crystal	case	method	distance from the F atom to its nearest neighbour, In (charge +2) [Å]	displacement of the F atom from the lattice site (charge +2) [Å]	distance from the F atom to its nearest neighbour, In (charge 0) [Å]	displacement of the F atom from the lattice site (charge 0) [Å]
InP	F_P defect	DD-RSH-CAM	2.23	0.69	2.16	1.18